{"formula": "InGaZnO4 (amorphous, bare surface)", "case": "surface Zn atom (bonded to 3 O, and to Cl of the adsorbate; 1.7 Å below the adsorbate-free surface's top heavy atom) beside reacted Si2Cl6 (split into Cl5Si2 (on O and Zn) and Cl (on Ga)), surface concentration Γ = 0.86 nm⁻²", "xc": "r2SCAN ΔSCF on r2SCAN+rVV10 geometries", "remark": "its lab check passed, but had no case like this; one small patch, and a learned potential made the glass; its calibration, in a metal, may not carry over; other products may be lower", "core-level Zn 2p3/2 binding energy (from the vacuum level of the adsorbate-free surface, calibrated to one measured line) [eV]": 1027.66}
{"formula": "TiN(111), with a full layer of O in the places of the next N, and H on one O in three", "case": "surface O atom (bonded to 3 Ti; accepting an H bond from N; 0.1 Å below the adsorbate-free surface's top heavy atom) beside reacted trimethyl(pyrrolidino)silane (turned into C7H18NSi (with H from the slab, with no bond to the surface)), coverage 1.08 per nm²", "xc": "PBEsol ΔSCF on r2SCAN+rVV10 geometries", "remark": "its lab check passed, but had no case like this; an idealized termination; other products may be lower; the hole is probably overscreened in this small cell", "core-level O 1s binding energy (from the Fermi level, calibrated to one measured line) [eV]": 530.53}
{"formula": "*Ru(CH2CHCHCH2)(CO)3 → *Ru(CH2CHCHCH)(CO)3 + *H over Ru(0001)", "xc": "optB88-vdW//rev-vdW-DF2", "remark": "the same calculation in rev-vdW-DF2 missed its lab check", "activation barrier from the adsorbed reactant [eV]": 0.34, "energy of the transition state relative to the gas-phase reactant [eV]": -3.66}
{"formula": "orthorhombic antipolar ZrO2 (space group No. 61, Pbca) containing yttrium on 6.25% and tantalum on 6.25% of its cation sites", "case": "on a (001) polar-phase template at +2% epitaxial strain, in its own energetically favored orientation, one Zr28Y2Ta2O64 quasirandom configuration", "xc": "r2SCAN+rVV10", "volume per cation site [Å³]": 34.47, "mean in-plane stress (positive if tensile) [GPa]": 7.3}
{"formula": "gaseous Me-amd", "case": "name: the neutral radical of the N,N'-dimethylacetamidinato ligand", "xc": "PBE0-D3(BJ)//ωB97X-D3(BJ)", "remark": "this method's mean absolute error is over its lab check's limit", "adiabatic electron affinity [eV]": 1.57}
{"formula": "a-InGaO (In:Ga = 1:1)", "case": "O atom (bonded to 3 Ga; 3.03 Å from the defect) at an O vacancy holding one H (charge -1; as H on metal; the missing O was bonded to 3 In and 1 Ga; nearest metals Ga at 1.7 Å, In at 1.8 Å, In at 2.5 Å, Ga at 3.6 Å and Ga at 3.7 Å)", "xc": "LAK on r2SCAN geometries", "remark": "such values missed their lab check; a learned potential made the glass; metals trap two of the electrons, and in HSE06 such forms are almost never as stable as charge +1", "quadrupole coupling C_Q of ¹⁷O [MHz]": 5.20}
{"formula": "disilicon dinitride oxide (Si2N2O)", "sg": "Cmc21, orthorhombic", "case": "V_{Si}, charge -3, spin 1/2, about C1 symmetry, nucleus: N with 2 Si at 1.63 Å, 3.0 Å from the atom with the most spin", "xc": "DD-PBE0 on HSE06 geometries", "isotropic ¹⁴N hyperfine coupling a [MHz]": 10.4, "axial ¹⁴N hyperfine coupling b (A∥ = a + 2b) [MHz]": 1.54, "quadrupole coupling eQVzz/h of ¹⁴N [MHz]": -1.02, "net spin on the atom (in its Voronoi cell) [electrons]": 0.030}
{"formula": "gaseous Ta(O)Me2", "case": "name: dimethyloxotantalum", "xc": "ωB97M-V//ωB97X-D3(BJ)", "change in the cation's energy on relaxing from the neutral's geometry [eV]": -0.46, "change in the anion's energy on relaxing from the neutral's geometry [eV]": -0.16}
{"formula": "(N, F) co-doped rutile TiO2 with 1 N and 1 F on O sites in 8 formula units", "case": "lowest-energy configuration found, relaxed at zero stress, space group Cm, ideal rutile axes a ≤ b, single domain, clamped, 0 K", "xc": "PBEsol", "remark": "the same calculation in r2SCAN+rVV10 missed its lab check; the cell is polar, so this may be a frozen ferroelectric's response; undoped rutile TiO2 comes out much too soft", "permittivity between fields of ±1 MV/cm (along c)": 180, "polarization induced by 1 MV/cm (along c, in the stiffer sense) [μC/cm²]": 15.81, "energy density stored at 1 MV/cm (along c, in the stiffer sense) [J/cm³]": 6.85, "polarization induced by 1 MV/cm (along c, in the softer sense) [μC/cm²]": 15.88, "energy density stored at 1 MV/cm (along c, in the softer sense) [J/cm³]": 6.99}
{"formula": "isolated neutral H–P atom pair", "case": "pair energy minus the sum of the isolated-atom energies, lowest state found", "xc": "scalar-relativistic r2SCAN", "remark": "not checked against measurements", "interaction energy (0.6 Å apart) [eV]": 34.91, "interaction energy (0.7 Å apart) [eV]": 19.53, "interaction energy (0.8 Å apart) [eV]": 10.03, "interaction energy (0.9 Å apart) [eV]": 4.207, "interaction energy (1 Å apart) [eV]": 0.691, "interaction energy (1.1 Å apart) [eV]": -1.371}
{"formula": "a shorted capacitor of wurtzite Al0.67Sc0.33N (0001) between Al(111) electrodes", "case": "8 cation planes thick, ordered alloy with zigzag chains of the rarer cation, fcc Al strained to fit the film, abrupt single-domain model, with 1/3 N added for each outermost cation at its top interface, polarized away from the top interface, planes counted from the interface that the polarization points away from", "xc": "r2SCAN+rVV10", "remark": "not checked against measurements; an electrode reconstructed", "mean cation Bader charge in cation plane 1 [e]": 2.23, "mean cation Bader charge in cation plane 2 [e]": 2.23, "mean cation Bader charge in cation plane 3 [e]": 2.22, "mean cation Bader charge in cation plane 4 [e]": 2.23, "mean cation Bader charge in cation plane 5 [e]": 2.23, "mean cation Bader charge in cation plane 6 [e]": 2.23}
{"formula": "aluminum nitride (AlN)", "sg": "P63mc, hexagonal", "case": "ordered substitutional alloy with Ga occupying 1/8 of the Al sites, B4 parent lattice, cell formula Al7GaN8, cell symmetry P3m1, total charge 0, shear plane (10-10), shear direction [-12-10], all other stresses zero", "xc": "RPBE", "true shear stress (at 21% shear strain) [GPa]": 17.9, "true shear stress (at 24.5% shear strain) [GPa]": 18.3, "true shear stress (at 26.2% shear strain) [GPa]": 18.0, "true shear stress (at 28% shear strain) [GPa]": 17.4}
{"formula": "a 3-atom Rh cluster on monolayer h-BN", "case": "unreacted with the surface", "xc": "PBEsol", "remark": "the same calculation in r2SCAN+rVV10 missed its lab check", "energy of the heaped or upright form less the flat-lying form [eV]": -0.25}
{"formula": "an O vacancy near the interface of SiO2 on the polar faces of GaN", "case": "0.7 Å into the amorphous SiO2 from interface 1, the Ga face, (0001), of GaN against SiO2, total charge +2, reaction: H in the O vacancy + H on a nearby anion → the vacancy + H2", "xc": "r2SCAN + harmonic transition-state theory", "remark": "one path at one site in one model; only H's modes are counted; no tunnelling; not checked against measurements", "kinetic isotope effect on the reverse rate, hydrogen over deuterium (at 125 °C)": 1.6, "kinetic isotope effect on the reverse rate, hydrogen over deuterium (at 400 °C)": 1.8}
{"formula": "isolated neutral Ar–Ca atom pair", "case": "lowest electronic state found, classical scattering, repulsive part of the potential, vs. center-of-mass energy", "xc": "scalar-relativistic r2SCAN", "remark": "not checked against measurements", "momentum-transfer cross section (at 100 eV) [Å²]": 3.72, "momentum-transfer cross section (at 300 eV) [Å²]": 2.05, "momentum-transfer cross section (at 1000 eV) [Å²]": 0.931, "momentum-transfer cross section (at 3000 eV) [Å²]": 0.404}
{"formula": "gaseous titanium tetrabromide (TiBr4)", "case": "Br atom (bonded to Ti; one of 4 alike), molecule in vacuo", "xc": "r2SCAN ΔSCF on r2SCAN+rVV10 geometries", "core-level Br 3d5/2 binding energy (from the vacuum level, calibrated to one measured line) [eV]": 76.04, "core-level Br 3d5/2 binding-energy shift (relative to Br bonded to H in gaseous HBr) [eV]": -1.32, "initial-state part of the Br 3d5/2 shift (relative to Br bonded to H in gaseous HBr) [eV]": 0.20, "final-state (screening) part of the Br 3d5/2 shift (relative to Br bonded to H in gaseous HBr) [eV]": -1.52}
{"formula": "isolated neutral Ir–Tl atom pair", "case": "lowest electronic state found, head-on collision, vs. center-of-mass energy", "xc": "scalar-relativistic ωB97M-V", "remark": "not checked against measurements", "distance of closest approach (at 300 eV) [Å]": 1.041, "distance of closest approach (at 1000 eV) [Å]": 0.792, "distance of closest approach (at 3000 eV) [Å]": 0.596}
{"formula": "phosphorus in the core of the Σ = 19 (116)[1-10] symmetric tilt CSL boundary in bcc molybdenum", "case": "on Mo sites, solute coverage 1.63 atoms/nm²", "xc": "LAK + Landauer transport", "remark": "the same calculation in r2SCAN missed its lab check on pure metals' clean boundaries; may not be converged", "specific resistance added to the clean boundary's [fΩ m²]": 0.050, "specific resistance [fΩ m²]": 0.947, "mean electron reflection probability [%]": 53.0, "Landauer conductance per area [×10¹⁵ S/m²]": 0.5596}
{"formula": "the gas-phase dissociative ionization e⁻ + SiMe3(acac) → SiMe3⁺ + acac + 2 e⁻", "case": "acac: acetylacetonato", "xc": "PBE0-D3(BJ)//ωB97X-D3(BJ)", "remark": "not checked against measurements", "thermochemical threshold energy at 0 K [eV]": 10.25}
{"formula": "Mo lattice-matched in-plane to an Ta(110) substrate", "xc": "r2SCAN+rVV10", "remark": "this method missed its lab check on wetting", "energy per atom to add monolayer 1 from the unstrained bulk metal (negative if it wets) [eV]": 0.08, "energy per atom to add monolayer 2 from the unstrained bulk metal [eV]": 0.08, "energy per atom to add monolayer 3 from the unstrained bulk metal [eV]": 0.08, "change in surface energy from the first monolayer, against the bulk metal [J/m²]": 0.17, "binding energy per atom of the first monolayer against free atoms (positive if bound) [eV]": 5.90, "energy per atom to bury the first monolayer under the substrate's top layer [eV]": -0.20}
{"formula": "gas-phase reaction NbCl4(OH) → NbCl4 + OH", "xc": "ωB97M-V//PBE0-D3(BJ)", "remark": "not checked against measurements", "bond dissociation enthalpy at 298 K [kJ/mol]": 333.5, "Gibbs energy of reaction at 298 K and 1 bar [kJ/mol]": 287, "Gibbs energy of reaction at 500 K and 1 bar [kJ/mol]": 256, "Gibbs energy of reaction at 700 K and 1 bar [kJ/mol]": 227}
{"formula": "aqueous conversion of [BiF3(H2O)2] (distorted square pyramidal, singlet) to [BiF3(H2O)] (seesaw, singlet)", "case": "water in the balanced reaction taken as liquid", "xc": "ωB97M-V/SMD//B3LYP-D4 with no outer waters", "remark": "not checked against measurements", "standard Gibbs energy change at 25 °C [kJ/mol]": -1.8}
{"formula": "fcc Al(111) under a thin melt-quenched SiO2 layer deposited with about 4 extra O atoms per nm²", "case": "layer of 42 atoms per nm², mean of 2 samples, 111 Å² surface cell", "xc": "r2SCAN", "remark": "not checked against measurements; a learned potential made the layer", "fraction of reflected electrons that keep their in-plane wavevector": 0.32, "fraction of electrons reflected into another band": 0.10}
{"formula": "M-phase (P21/c) ZrO2 (-101) film with 8 layers of metal ions and vacuum on both sides", "case": "each surface carrying 1 added NH3 per 35 Å²", "xc": "one-shot HSE06 on r2SCAN+rVV10 orbitals and geometries", "remark": "not checked against measurements", "surface energy (mean of both faces, relative to the crystal and free NH3 at 0 K) [J/m2]": 0.91, "energy relative to the bulk monoclinic (P21/c) phase and free NH3 at 0 K [meV per cation]": 250.2, "energy change from the bare film (per NH3 taken up, negative if favorable) [eV]": -1.018}
{"formula": "gaseous GeCpMe2", "case": "name: (cyclopentadienyl)dimethylgermanium", "xc": "ωB97M-V//ωB97X-D3(BJ)", "remark": "not checked against measurements", "adiabatic electron affinity (the anion is rearranged) [eV]": 1.77}
{"formula": "pristine Cu(111)", "case": "surface Cu atom (bonded to H and 9 Cu; level with the adsorbate-free surface's top heavy atom; one of 3 alike) beside adsorbed atomic H, surface concentration Γ = 1.14 nm⁻²", "xc": "PBEsol ΔSCF on r2SCAN+rVV10 geometries", "core-level Cu 2p3/2 binding energy (from the Fermi level, calibrated to one measured line) [eV]": 932.72, "core-level Cu 2p3/2 binding-energy shift (relative to the substrate's own line) [eV]": -0.10}
{"formula": "Si(100)-(2×1):H,OH (one of each per dimer, OH at the same end of every dimer in a row)", "case": "band of the bend of SiH bonded to three Si (4 modes per cell) at the reacting site after the step O-H* + MoO2Cl2 → O-MoO2Cl* + HCl, simulation cell of 1.2 nm²", "xc": "PBEsol", "remark": "not checked against measurements; the product may have lower forms", "infrared intensity (per cell, field normal to the surface) [km/mol]": 0.2}
{"formula": "decomposition of adsorbed CF3C(O)O to adsorbed CF3 and adsorbed CO2 on the Ir(211) surface", "xc": "r2SCAN+rVV10//rev-vdW-DF2", "remark": "not checked against measurements", "reaction energy (each species adsorbed separately) [eV]": -0.04}
{"formula": "(100) crystal plane of beta-phase ZrF4, as a surface", "case": "ligand transfer F* + TiCl4 → Cl* + TiFCl3, which hands Cl to a top Zr atom (originally bonded to 6 F), cell area 1.54 nm²", "xc": "transition-state theory on r2SCAN+rVV10", "remark": "this method missed its lab check on barriers; a higher saddle may lie on the way; a lower path may exist; the products lie above the transition state; the saddle may be that of another motion", "log10 of the rate of crossing the barrier in s⁻¹ (from the gas at 1 Torr, per free site, 250 °C)": 4.3, "log10 of the rate of crossing the barrier in s⁻¹ (from the gas at 1 Torr, per free site, 350 °C)": 3.6, "log10 of the rate constant of crossing the barrier in s⁻¹ (from the adsorbed state, 150 °C)": 7.7, "log10 of the rate constant of crossing the barrier in s⁻¹ (from the adsorbed state, 250 °C)": 8.7, "log10 of the rate constant of crossing the barrier in s⁻¹ (from the adsorbed state, 350 °C)": 9.4}
{"formula": "dissociative attachment of a free electron to RuF4 (gas phase, products RuF3⁻ and F)", "xc": "ωB97M-V//ωB97X-D3(BJ)", "remark": "not checked against measurements", "thermochemical threshold energy at 0 K [eV]": 0.29}
{"formula": "bare Co(0001)", "case": "C atom (in C7H10Pt; bonded to 3 C and Pt) of reacted Pt(MeCp)Me3 (split into C7H10Pt (on Co) and 2 × CH3 (on Co)), coverage 1.19 per nm²", "xc": "r2SCAN on r2SCAN+rVV10 geometries", "remark": "other products may be lower", "Bader charge of C (ground state) [e]": -0.07, "Bader charge of C (with the core hole, counting its charge) [e]": -1.18, "adsorbate's gain of Bader electrons with the core hole (which overstates the charge transfer)": 0.92}
{"formula": "SiO2/4H-SiC (polar faces, model 3)", "case": "Si atom (bonded to 4 C at 1.86 to 1.99 Å; 0.8 Å into the 4H-SiC from the interface at the Si face (0001) of 4H-SiC) in a stack", "xc": "r2SCAN ΔSCF on HSE06 geometries", "remark": "atoms' shifts narrowly missed their lab check; one small model of the interface; the frozen core made Si's shifts 12% too large in test molecules", "core-level Si 2p binding-energy shift (relative to the mean line inside the 4H-SiC) [eV]": -0.10}